{"formula": "As4 O1 S3", "sg": "P1, triclinic", "case": "biaxial ε∥ = -1.5%, (001) plane", "xc": "DFT (PBEsol)", "calculated energy gap [eV]": 0.38}